DFT results

LaAgSb2 (No. 129), V_Sb⁰ (4-fold site), 32-atom cell / vdW-DF2 (remark: doubtful) / DOS near EF (about ±0.4 eV) 0.250 states/eV per atom
Ag2AlGaS4 (I-4), neutral Ga vacancy, 32-atom cell, from the pure elements / r²SCAN / defect formation enthalpy ΔHf 5.01 eV